- AlPd<sub>2</sub> in I4/mmm: r2SCAN mean atomic volume 14.3 Å3/atom
- Mn32Co31 in Im-3m, interstitial H: r2SCAN single-atom hydrogen binding energy in the host 0.76 eV, relaxation volume of one H interstitial 1.5 Å^3, ΔM<sub>tot</sub> of the cell on adding one H atom 0.37 μ_B, total moment difference M<sub>tot</sub>(host) − M<sub>tot</sub>(host + one H atom) -0.37 μ_B
- Sc<sub>2</sub>LiC in P3m1, O in dilute solid solution: r2SCAN solution energy of O on the C site -7.49 eV, E<sub>sol</sub>(O_C) at the solubility limit -0.65 eV, volume change per O atom substituting for C -10.6 Å^3
- 1T-zirconium disulfide: r2SCAN mass per unit volume 3.58 g cm⁻³, energy of cohesion 5.66 eV atom⁻¹ [measured: density 3.87 g/cm³ (hexagonal), cohesive energy 5.98 eV per atom (heats of formation)]
- LuCaLi<sub>3</sub>SiN<sub>4</sub> in P2<sub>1</sub>/m: HSE06 calculated smallest direct gap 3.70 eV, calculated band gap including spin-orbit coupling 3.25 eV
- Ti<sub>4</sub>La<sub>3</sub>O<sub>12</sub> in Pmma, no spin: r2SCAN mean atomic volume 12.4 Å3/atom
- ZnPtCs<sub>2</sub> in P-3m1: r2SCAN+rVV10 net magnetic moment μ 0.00 Bohr magnetons per atom
- orthorhombic CuGeO3 in Pmma: r2SCAN+U+rVV10 bulk modulus 66 GPa [measured: bulk modulus 39.5 GPa (orthorhombic, hydrostatic pressure medium, high-pressure X-ray diffraction)]